DFT results

Task: estimate the DFT (r2SCAN) result for Co4I3Br9 (R32).
Answer: density 4.14 g cm⁻³, decomposition energy ΔEd (compound minus competing phases) 102 meV/atom and cohesive energy 2.55 eV per atom

Q: What does DFT (PBE) give for V5TiB2 (Pmmn)?
A: The density is 5.74 g cm⁻³, the decomposition energy ΔEd (compound minus competing phases) is 58 meV/atom, the cohesive energy is 5.99 eV per atom and the density of states at the Fermi level is 1.13 per eV per atom.

Q: What does DFT (r2SCAN) give for MnNiS2 (I-42d)?
A: The ΔEf is -0.73 eV per atom.

Task: estimate the DFT (PBEsol) result for Ti6Sb2N (P-3m1).
Answer: ΔEf -0.82 eV per atom

Q: What does DFT (r2SCAN) give for PtK2Te2 (Immm)?
A: The modulus of rigidity (G) is 12 GPa and the Young's modulus of elasticity is 30 GPa.

Q: What does PBEsol+DMFT at 600 K with U = 6.6 eV and a fixed double counting give for Fe4ZrAs2 (P4_2/mnm) (u: 6.6, double counting: fixed, kelvin: 600)?
A: The magnetic-ion character at the poorer band edge in DMFT, set to 0 if gapless or if a wide band determines the gap is 0.0 %.

Q: What does DFT (r2SCAN) give for Sn2Pd2VSc (I-42d)?
A: The magnetization M is 0.00 μB/atom.

Q: What does r2SCAN with spin-orbit coupling give for LiZnN (F-43m)?
A: The valley splitting energy at the top of the valence band with the r2SCAN meta-GGA is 0.000 meV.

Task: estimate the DFT (r2SCAN) result for HfMnSb2 (P-3m1).
Answer: computed energy band gap 0.00 eV

Q: What does DFT (LDA) give for ThBaO3 (Pnma)?
A: The computed energy band gap is 4.00 eV.

Task: estimate the r2SCAN+U result for V3LiO4 (C2/m).
Answer: cell volume per atom 9.3 Å³/atom

Q: What does DFT (PBE) give for Pt2Sr (P6/mmm)?
A: The cell volume per atom is 24.2 Å³/atom.

Task: estimate the DFT (PBE) result for RhMnAs (P4/nmm).
Answer: density 8.43 g cm⁻³, decomposition energy ΔEd (compound minus competing phases) 67 meV/atom, cohesive energy 4.47 eV per atom and density of states at the Fermi level 0.30 per eV per atom

Task: estimate the r2SCAN+U result for WMn2F7 (C2/m).
Answer: ΔEf -2.71 eV per atom

Q: What does DFT (PBE) give for NaTa3N5 (Cmcm)?
A: The magnetization M is 0.00 μB/atom.

Task: estimate the DFT (r2SCAN) result for CaGeF6 (R-3).
Answer: cell volume per atom 14.3 Å³/atom

Q: What does r2SCAN+rVV10 give for Hf3Se2S4 (P-3m1)?
A: The ΔEf is -1.71 eV per atom.

Q: What does HSEsol give for KAg3S2 (P-3m1)?
A: The computed energy band gap is 2.50 eV.

Q: What does DFT (r2SCAN) give for SrNiF6 (R-3m)?
A: The magnetization M is 0.00 μB/atom.

Q: What does r2SCAN+U give for double perovskite TiNiLa2O6?
A: The density is 6.55 g cm⁻³ and the decomposition energy ΔEd (compound minus competing phases) is -28 meV/atom.

Q: What does DFT (r2SCAN) give for Y4La2Se9S2 (Pm) (NSP calculation)?
A: The density is 5.62 g cm⁻³ and the cohesive energy is 5.09 eV per atom.

Q: What does DFT (r2SCAN) give for NiHfBC (Pm)?
A: The density is 9.91 g cm⁻³, the decomposition energy ΔEd (compound minus competing phases) is 309 meV/atom, the cohesive energy is 6.61 eV per atom and the density of states at the Fermi level is 0.45 per eV per atom.

Task: estimate the DFT (r2SCAN) result for AuCu2Cs3Sb2 (C2/m).
Answer: ΔEf -0.39 eV per atom

Q: What does r2SCAN+rVV10 give for Zn2HfS4 (P-3m1)?
A: The density is 4.87 g cm⁻³, the decomposition energy ΔEd (compound minus competing phases) is 121 meV/atom and the cohesive energy is 4.40 eV per atom.